{"formula": "CuHgAl4", "sg": "P4/mmm", "xc": "RPA@r2SCAN", "remark": "doubtful: the cell and its end members may not have kept one structure", "energy of mixing from HgAl2 and CuAl2 in the Fm-3m structure [meV/atom]": -3.694}